Computed values

amorphous Si3N4 with 4.3 NH2 and 4.3 NH per nm², reaction N-[C3H7Cl2Si]* + HfCl4 → N-HfCl3* + [C3H7Cl2Si]Cl at a full inhibitor layer of trichloro(propyl)silane (bound by Si(nPr)Cl3 + H* → SiC3H7Cl2* + HCl; 2.6 per nm²), less one molecule per cell,, 1.16 nm² cell / rev-vdW-DF2//r2SCAN+rVV10 (remark: not checked against measurements; an unconfirmed saddle; its edge-sharing tetrahedra may be unusually reactive; one patch of a glass that a learned potential made; the slab has a lower form) / transition-state energy (relative to the separated reactants) 1.11 eV / activation barrier (from the adsorbed state) 1.54 eV
amorphous SiO₂ with 4.1 OH per 100 Å² of surface, reaction OH* + imidazole → N2C3H3* + H2O, supercell area of 1.45 nm² / ωB97M-V//r2SCAN+rVV10 (remark: r2SCAN+rVV10 missed its lab check on barriers; one patch of a glass that a learned potential made; the reference surface relaxed to a lower form; the slab has a lower form) / transition-state energy (relative to the separated reactants) 0.91 eV
clean TiN(100), reaction RuO4 → RuO2* + O* + O* (in which further bonds part too), supercell area of 1.16 nm² / r2SCAN+rVV10 (remark: this method missed its lab check on barriers; a higher saddle may lie on the way; other bonds change too) / transition-state energy (relative to the separated reactants) -6.99 eV
bare ruthenium(0001), reaction [C5H6O2]H* + Ru(dmpd)2 → [C5H6O2]Ru(dmpd)* + Hdmpd (Ru(dmpd)2 = bis(2,4-dimethylpentadienyl)ruthenium) at a full inhibitor layer of acetylacetone (enol) (bound by Hacac → C5H7O2* + ½ H2; 2.5 per nm²), less one molecule per cell,, supercell area of 1.57 nm² / r2SCAN+rVV10 (remark: not checked against measurements; from a constrained structure, not a true saddle) / transition-state energy (relative to the separated reactants) 0.66 eV / activation barrier (from the adsorbed state) 1.75 eV
amorphous Al2O3 with 7.2 OH per nm², reaction O-H* + MoO2Br2 → O-MoO2Br* + HBr at a full inhibitor layer of aniline (bound by aniline + OH* → C6H6N* + H2O; 4.5 per nm²), 1.11 nm² cell / r2SCAN+rVV10 (remark: not checked against measurements; one patch of a glass that a learned potential made; the slab has a lower form; the top may be a constrained point on the way into the layer) / transition-state energy (relative to the separated reactants) 1.22 eV / shift of the transition-state energy by the inhibitor (inhibited less uninhibited surface, each at its best site) 2.24 eV
bare tungsten(110), reaction Hf(NMe2)4 → C8H23HfN4* + H* (by C-H scission; Hf(NMe2)4 = tetrakis(dimethylamido)hafnium) at a full inhibitor layer of 2,2,6,6-tetramethyl-3,5-heptanedione (enol) (bound by Hthd → C11H19O2* + ½ H2; 1.3 per nm²), less one molecule per cell,, supercell area of 1.48 nm² / rev-vdW-DF2//r2SCAN+rVV10 (remark: not checked against measurements) / transition-state energy (relative to the separated reactants) -2.34 eV / activation barrier (from the adsorbed state) 0.38 eV / shift of the transition-state energy by the inhibitor (inhibited less uninhibited surface, each at its best site) 0.70 eV / reaction energy (from the separated reactants to the adsorbed products) -3.37 eV
amorphous HfO₂ with 6.7 OH per 100 Å² of surface, reaction [C2H3O2]* + Hf(MeCp)2Me2 → Me* + [C2H3O2]Hf(MeCp)2Me* (Hf(MeCp)2Me2 = dimethylbis(methylcyclopentadienyl)hafnium) at a full inhibitor layer of acetic acid (bound by AcOH + OH* → C2H3O2* + H2O; 6.7 per nm²), less one molecule per cell,, supercell area of 1.19 nm² / HSE06-D3(BJ)//r2SCAN+rVV10 (remark: not checked against measurements; one patch of a glass that a learned potential made) / transition-state energy (relative to the separated reactants) 0.88 eV / activation barrier (from the adsorbed state) 1.71 eV / reaction energy (from the separated reactants to the adsorbed products) 0.48 eV